DFT results

formula & space group & case & theory & remark & result \\
\hline
Al$_6$As$_2$PSb$_3$ & Cm & sheared by +1.5% between the [100] and [010] axes & PET-OMat-S (machine-learned potential) & - & energy relative to the unstrained cell 0.606 meV/atom; shear stress 0.508 GPa \\
LaMnZn$_2$ & P4/mmm & in the LaMnAu$_2$ lattice & DFT (PBEsol) & - & net magnetic moment 0.84 μB per atom \\
Ga$_6$AlN$_2$As$_5$ & Cm & - & GFN1-xTB (tight binding) & without LO-TO splitting & highest zone-center phonon frequency 493 cm⁻¹ \\
TaNbRh$_6$ & P4/mmm & - & PET-OMat-S (machine-learned potential) & - & bulk modulus 246 GPa \\